HISS + one-dimensional multiphonon theory with HSE06 coupling gives a defect pair of the oxygen self-interstitial and zirconium substituting for silicon in alpha-quartz SiO2 (total magnetic moment 1 μB for q = -1 and 0 μB for q = -2, metastable configuration at q = -1) (remark: the repulsion is overstated; depends on where the coupling is taken; such values missed their lab check badly, and real capture can be far faster) a direct multiphonon electron capture cross-section at 300 K, charge state -1 of 5.4e-24 cm².

r²SCAN + one-dimensional multiphonon theory with HSE06 coupling predicts that a scandium monovacancy in bixbyite Sc2O3 (Sc sublattice position coordinated by 6 O atoms, mean separation 2.12 Å, total spin magnetization 0 μB (charge state -1), 1 μB (charge state -2), metastable state of the -2 defect) (remark: one charge is never the lowest (negative U); the carrier changes its orbital on the way; one vibration describes it poorly; from an extrapolated curve; other routes probably dominate; near or past the s-wave limit, so it only shows fast capture; such values missed their lab check badly, and real capture can be far faster) has a direct multiphonon-emission cross section for valence-band hole capture at 300 K, q = -2 of 5.4e-13 cm².

r²SCAN + one-dimensional multiphonon theory with HSE06 coupling predicts that a defect pair of silicon substituting for hafnium and carbon substituting for oxygen in monoclinic HfO2 (P2_1/c, monoclinic) (3-coordinate O site, mean O–Hf bond length 2.08 Å, spin-only moments 1 μB (charge +3) and 0 μB (charge +2)) (remark: it has rearranged away from the named sites; other routes probably dominate; such values missed their lab check badly, and real capture can be far faster) has a direct multiphonon electron capture cross-section at 300 K, charge state +3 of 1.8e-17 cm².

r²SCAN + one-dimensional multiphonon theory with HSE06 coupling predicts that a defect pair of an oxygen monovacancy and hafnium substituting for gallium in beta-Ga2O3 (on an Ga site with 6 O neighbours (mean 2.00 Å) and an O site with 4 Ga neighbours (mean 2.01 Å), total moment 1 μB at q = +2 and 0 μB at q = +1, metastable geometry at q = +2 and +1) (remark: one charge is never the lowest (negative U); the pair isn't bound at some charges; near or past the s-wave limit, so it only shows fast capture; such values missed their lab check badly, and real capture can be far faster) has a direct multiphonon electron capture cross-section at 300 K, charge state +2 of 6.5e-13 cm².

HISS + one-dimensional multiphonon theory with HSE06 coupling predicts that Tc on Sn's site in rutile SnO2 (P42/mnm) (net spin 2 μB at charge +1 and 3 μB at charge 0) (remark: other routes probably dominate; such values missed their lab check badly, and real capture can be far faster) has a direct multiphonon electron capture cross-section at 300 K, charge state +1 of 7.6e-22 cm².

DD-r²SCAN + one-dimensional multiphonon theory with HSE06 coupling gives Li on Ga's site next to Zn on Ga's site in wurtzite GaN (P63mc) (net spin 2 μB at charge +1 and 1 μB at charge 0) (remark: the carrier changes its orbital on the way; from an extrapolated curve; such values missed their lab check badly, and real capture can be far faster) a direct multiphonon-emission cross section for valence-band hole capture at 300 K, q = 0 of 9.6e-16 cm².

HISS + one-dimensional multiphonon theory with HSE06 coupling predicts that tantalum substituting for hafnium in HfZrO4 (Pc, monoclinic) (total magnetization (μB): 2 for q = -1, 1 for q = -2) (remark: one charge is never the lowest (negative U); the carrier changes its orbital on the way; from an extrapolated curve; such values missed their lab check badly, and real capture can be far faster) has a direct multiphonon electron capture cross-section at 300 K, charge state -1 of 1.6e-24 cm².

HISS + one-dimensional multiphonon theory with HSE06 coupling gives tin substituting for titanium in anatase (TiO2) (total magnetization (μB): 1 for q = +1, 0 for q = 0) (remark: the host also self-traps holes; such values missed their lab check badly, and real capture can be far faster) a direct multiphonon-emission cross section for valence-band hole capture at 300 K, q = 0 of 9.2e-15 cm².

HSE06 + one-dimensional multiphonon theory predicts that tantalum substituting for aluminum in wurtzite AlN (P6_3mc, hexagonal) (total magnetization (μB): 1 for q = +1, 2 for q = 0) (remark: from an extrapolated curve; other routes probably dominate; depends on where the coupling is taken; such values missed their lab check badly, and real capture can be far faster) has a direct multiphonon electron capture cross-section at 300 K, charge state +1 of 6.6e-18 cm², a direct multiphonon electron capture cross-section at 150 K, charge state +1 of 6.7e-18 cm², a direct multiphonon electron capture cross-section at 450 K, charge state +1 of 8.8e-18 cm², an electron trapping coefficient at 300 K via direct multiphonon emission, trap charge state +1 prior to capture of 1.4e-10 cm³/s and a local Arrhenius activation energy of the electron-capture cross-section σ_n at about 300 K, trap charge +1 before capture of 0.01 eV.

DD-r²SCAN + one-dimensional multiphonon theory with HSE06 coupling predicts that a defect pair of the fluorine interstitial and aluminum substituting for gallium in monoclinic InGaZnO4 (P2/m, monoclinic) (ordered cations, spin moment of 2 μB in the +1 charge state and 1 μB in the 0 charge state) (remark: the same atoms are lower as another defect; from an extrapolated curve; other routes probably dominate; such values missed their lab check badly, and real capture can be far faster) has a direct multiphonon electron capture cross-section at 300 K, charge state +1 of 4.6e-21 cm².